At the DFT-LDA level, a 2D slab of Co₂AsTe₂ (two layers, parallel, Te over Co) shows a work function of 4.83 eV.